DFT results

Ge-doped polar orthorhombic (Pca2_1) ZrO2 with Ge on 3.12% of the cation sites and uncompensated vacancies on 3.12% of the O sites, σ = 0, Zr31GeO62 SQS (one configuration), monodomain, direction 1 = longest axis, direction 3 = +P defined from the fluorite structure by r2SCAN+rVV10 (remark: not checked against measurements) -> elastic modulus C11 346 GPa, elastic modulus C22 350 GPa, elastic modulus C33 339 GPa, elastic modulus C23 116 GPa, elastic modulus C13 104 GPa, elastic modulus C12 136 GPa
Hf0.5Zr0.5O2 (polar orthorhombic, Pca2_1) co-doped with Al on 6.25% and Si on 3.12% of cation sites, with charge-compensating vacancies on 1.56% of the O sublattice, σ = 0, Zr15Hf14Al2SiO63 SQS (one configuration), monodomain, direction 1 = longest axis, direction 3 = +P defined from the fluorite structure by r2SCAN+rVV10 (remark: not checked against measurements; the polar phase is strongly distorted) -> elastic modulus C11 300 GPa, elastic modulus C22 392 GPa, elastic modulus C33 399 GPa, elastic modulus C23 139 GPa, elastic modulus C13 93 GPa, elastic modulus C12 122 GPa